[HSE03] cubic RhPdCuIn in F-43m: DOS near EF (about ±0.4 eV) = 0.211 states/eV per atom, GH = 60.59 GPa, Young's modulus E in the Hill approximation = 161.4 GPa, stiffness matrix element C11 = 205.4 GPa, stiffness matrix element C12 = 137.3 GPa, stiffness matrix element C44 = 89.06 GPa
[PBEsol] monoclinic In5N3P2 in Cm, Pb-for-In substitution (site 3 of 5), on 1 of 15 sublattice sites: DOS near EF (about ±0.4 eV) = 0.122 states/eV per atom
[HSE03] rhombohedral HfTa2NbC4 in R3m, W-for-Hf substitution, on 1 of 4 sublattice sites: DOS near EF (about ±0.4 eV) = 0.270 states/eV per atom
[optB88-vdW] tetragonal Hf2Pt9Ga in P4/mmm, neutral Pt vacancy (site 2 of 4), supercell of 24 atoms: DOS near EF (about ±0.4 eV) = 0.383 states/eV per atom
[r²SCAN+rVV10] SrRuZnP in P4/nmm, neutral Zn vacancy, 32-atom cell: DOS near EF (about ±0.4 eV) = 0.443 states/eV per atom
[r²SCAN+D3(BJ)-ATM] hexagonal Zr4ZnC2Bi in P-6m2: DOS near EF (about ±0.4 eV) = 0.532 states/eV per atom
[HSE06] Sr2Au3CuGa4 in C222, neutral N interstitial, 30-atom cell: DOS near EF (about ±0.4 eV) = 0.332 states/eV per atom
[TASK] tetragonal YCu6Ge2 in P4/mmm, neutral Y vacancy, supercell of 36 atoms: DOS near EF (about ±0.4 eV) = 0.286 states/eV per atom
[TM] cubic Laves phase TaCr2, Co-for-Ta substitution, on 1 of 8 sublattice sites: DOS near EF (about ±0.4 eV) = 0.954 states/eV per atom, spin polarisation of the electronic states near the Fermi level = -6.82 %, net spin magnetisation per cell = 2.301 μB, maximum local spin moment = 1.587 μB
[PBEsol] monoclinic Ag2GeTe3 in Cm, neutral Te-on-Ge antisite, supercell of 30 atoms: DOS near EF (about ±0.4 eV) = 0.224 states/eV per atom
[HSE06] LaScGa6 in P4/mmm, neutral N interstitial, 32-atom cell: DOS near EF (about ±0.4 eV) = 0.363 states/eV per atom
[PBEsol] güggenite (MgCu2O3), Bi-for-Cu substitution, Bi doping level: 6.25%: DOS near EF (about ±0.4 eV) = 0.397 states/eV per atom
[PBEsol] SrMg6Ga2 in P4/mmm, neutral Mg vacancy (site 3 of 3), 36-atom cell: DOS near EF (about ±0.4 eV) = 0.429 states/eV per atom
[rVV10] monoclinic ZrTi2SnS8 in P2/m, neutral interstitial Sn, supercell of 24 atoms: DOS near EF (about ±0.4 eV) = 0.491 states/eV per atom
[r²SCAN+SOC] trigonal La3RhPt2In3 in P31m: DOS near EF (about ±0.4 eV) = 0.673 states/eV per atom
[r2SCAN] tetragonal Sr2Zn4GaSn3 in P-4m2: DOS near EF (about ±0.4 eV) = 0.237 states/eV per atom
[SOGGA] cubic MgRuCoSi in F-43m, neutral Si-on-Mg antisite, supercell of 32 atoms: DOS near EF (about ±0.4 eV) = 0.502 states/eV per atom
[r2SCAN] tetragonal TaWMo5 in I4mm, neutral Mo-on-Ta antisite, supercell of 35 atoms: DOS near EF (about ±0.4 eV) = 0.477 states/eV per atom
[PBEsol] La12AgAl3 in P4/mmm, neutral La vacancy (site 2 of 5), 32-atom cell: DOS near EF (about ±0.4 eV) = 1.255 states/eV per atom
[r2SCAN] orthorhombic Pd3Te2 in Cmcm, Pt-for-Pd substitution (9-fold site), Pt doping level: 16.7%: DOS near EF (about ±0.4 eV) = 0.495 states/eV per atom
[BEEF-vdW] trigonal NbMo3Se4Te4 in P3m1, I-for-Te substitution (site 2 of 4), I doping level: 6.25%: DOS near EF (about ±0.4 eV) = 0.271 states/eV per atom
[LDA] rhombohedral Ti3Pd4 in R-3: DOS near EF (about ±0.4 eV) = 1.135 states/eV per atom
[HSE06] bcc elemental chromium: DOS near EF (about ±0.4 eV) = 0.432 states/eV per atom
[HSE06] tetragonal Ti2In5 in P4/mbm, Nb-for-In substitution (site 2 of 2), Nb doping level: 5%: DOS near EF (about ±0.4 eV) = 0.518 states/eV per atom